Simulation summary

We ran hybrid DFT (HSE06) on Pb3Sn2BeTe6 (space group C2/m, No. 12) and found that its calculated VBM–CBM gap is 0.48 eV.